Calculations on the Pb4SnS5 (010) surface in C2/m, #12 (4.1 Å film) with HSE yield a calculated smallest direct gap of 2.378 eV. Calculations on the (11-20) surface of Fe2CoNi3 in P-3m1 (6.2 Å film) with GGA-PBEsol yield a surface formation energy of 2.70 J/m2. With GGA-PBEsol, we obtain for a neutral Si antisite on the Fe site (14-fold site) in Fe12B5Si in Immm, #71 (36-atom cell, from the pure elements) an energy of formation of 0.32 eV. Calculations on the (10-10) surface of Mg6Ir2Ag in P-3m1 (7.9 Å film) with HSE12s (remark: doubtful: it includes the strain energy of another functional's geometry) yield a surface formation energy of 1.35 J/m2.